Computed values

Compound, Symmetry, Case, Method, Remark, Result, measured
ZrN, "P63/mmc, No. 194", starting prototype: wurtzite, DFT (PBEsol), -, density 6.307 g/cm³; mean distance to the nearest neighbour 2.165 Å; lattice constant a 3.750 Å; lattice constant c 4.551 Å; shortest distance from Zr to another atom 2.165 Å, "ZrN (fcc, Fm-3m): density 7.35 g/cm³"
GeBiTe2, C2/m, -, DFT (PBEsol), -, formation energy 0.0 eV/atom, -
WSSe, "P-3m1, No. 164", +2.4% (0001) biaxial strain, GFN1-xTB (tight binding), -, "energy relative to the unstrained cell 13.43 meV/atom; mean in-plane stress, positive in tension 4.813 GPa", -
GaAlN2, "P3m1, No. 156", -, DFT (PBE), without LO-TO splitting, highest zone-center phonon 684 cm-1, -
InNiBr3, Pnma, -, DFT (LDA), -, volume 24 Å³/atom, -
Co2Si, "P63/mmc, No. 194", -, DFT (PBEsol), -, density 7.836 g/cm³; mean distance to the nearest neighbour 2.285 Å; lattice constant a 3.847 Å; lattice constant c 4.826 Å; mean distance from the Co site to its first shell of neighbours 2.472 Å, "Co2Si (C37, Pnma): density 7.28 g/cm³"
Fe2Co3Ni3, "Pmmm, No. 47", -, DFT (PBEsol), -, formation energy 0.0 eV/atom, -
BaHf3O6, "P4/mmm, No. 123", -, SevenNet-0 (machine-learned potential), -, volume 14 Å³/atom, -
HfV, P-6m2, at 10 GPa, DFT (PBEsol), -, change in volume -6.955 %, -
AuCu3-type ScIn3, Pm-3m, -0.5% biaxial strain in the (111) plane, DFT (PBEsol), -, "energy relative to the unstrained cell 0.459 meV/atom; mean in-plane stress, positive in tension -0.604 GPa", -
Sr2HfZrO6, "P21/c, No. 14", +0.8% (001) biaxial strain, DFT (r2SCAN), -, longest distance from Zr to its first shell of neighbours 2.117 Å; strain normal to the (001) plane -0.588 %, -
TaNb2VO10, "Pm, No. 6", -0.75% (001) biaxial strain, DFT (PBEsol), -, volume 13 Å³/atom, -